Task: estimate the transition-state theory on r2SCAN+rVV10 result for the reaction [C2H5O]* + HfI4 → I* + [C2H5O]HfI3 at a full inhibitor layer of ethanol (bound by EtOH → C2H5O* + ½ H2; 6.7 per nm²) on clean (110) facet of W (1.48 nm² periodic slab, gas held at 10 Pa) (remark: not checked against measurements; a lower path may exist; from a constrained structure, not a true saddle; the separated products may be too high; the top may be a constrained point on the way into the layer; with estimated vibrations).
Answer: log10 of net reaction events per site per second at 150 °C, disregarding competing reactions -9.9, log10 of net reaction events per site per second at 250 °C, disregarding competing reactions -8.4 and log10 of net reaction events per site per second at 350 °C, disregarding competing reactions -7.4

Q: What does r2SCAN+rVV10 give for the reaction [C6H6N]* + Mo(MeCp)(CO)2(NO) → [C6H6N]Mo(MeCp)(CO)(NO)* + CO (Mo(MeCp)(CO)2(NO) = dicarbonyl(methylcyclopentadienyl)(nitrosyl)molybdenum) at a full inhibitor layer of aniline (bound by aniline → C6H6N* + ½ H2; 4.5 per nm²), less one molecule per cell, on clean TiN(100) (1.78 nm² supercell) (remark: not checked against measurements; from a constrained structure, not a true saddle; its electronic state is in doubt)?
A: The E<sub>a</sub> from the adsorbed state is 1.53 eV.

Q: What does transition-state theory on r2SCAN+rVV10 give for the reaction [C6H5O3P]H* + Hf(NMe2)4 → [C6H5O3P]Hf(NMe2)3* + HNMe2 (Hf(NMe2)4 = tetrakis(dimethylamido)hafnium) at a full inhibitor layer of phenylphosphonic acid (bound by PhPO3H2 + OH* → PC6H5O3* + H* + H2O; 3.3 per nm²), less one molecule per cell, on non-crystalline HfO<sub>2</sub> with 6.7 surface OH groups per square nanometer (1.19 nm² periodic slab, gas held at 10 Pa) (remark: not checked against measurements; an upper limit; one patch of a glass that a learned potential made; the reference layer relaxed to a lower form; with estimated vibrations)?
A: The base-10 logarithm of the reactive sticking coefficient, 250 °C is 0.0.

Q: What does transition-state theory on optB88-vdW//r2SCAN+rVV10 give for bis(ethylcyclopentadienyl)ruthenium adsorbed on a full inhibitor layer of benzoic acid (bound by PhCOOH → C7H5O2* + ½ H2; 1.9 per nm²) on clean (0001) facet of Ru (1.57 nm² supercell) (remark: not checked against measurements; with estimated vibrations)?
A: The Arrhenius activation energy of molecular desorption at 250 °C is 1.01 eV, the log10 of the molecular desorption rate constant in s⁻¹ at 150 °C is 6.2, the log10 of the molecular desorption rate constant in s⁻¹ at 250 °C is 8.5 and the log10 of the molecular desorption rate constant in s⁻¹ at 350 °C is 10.1.

Task: estimate the rev-vdW-DF2//r2SCAN+rVV10 result for bis(ethylcyclopentadienyl)ruthenium adsorbed on a full inhibitor layer of (dimethylamino)trimethylsilane (bound by SiMe3(NMe2) → SiC3H9* + C2H6N*; 0.7 per nm²) on dried amorphous SiO2, with strained, exposed Si and 1.4 free OH per nm² (1.45 nm² cell) (remark: not checked against measurements; one patch of a glass that a learned potential made; the slab has a lower form).
Answer: E<sub>ads</sub> of the molecule (negative = bound) -0.97 eV

Q: What does r2SCAN+rVV10 give for the reaction HfCl4 → HfCl3* + Cl* at a full inhibitor layer of CF3C2H4SH (bound by CF3C2H4SH → C3H4SF3* + ½ H2; 6.1 per nm²), less one molecule per cell, on bare Cu(111) (1.48 nm² cell) (remark: the inhibitors move aside, over an unknown barrier; the reference layer relaxed to a lower form)?
A: The Bader atomic charge of the Cu atom taking part in the reaction, at the transition state is 0.16 e, the Bader atomic charge of the Hf atom taking part in the reaction, at the transition state is 2.21 e and the Bader atomic charge of the Cl atom taking part in the reaction, at the transition state is -0.60 e.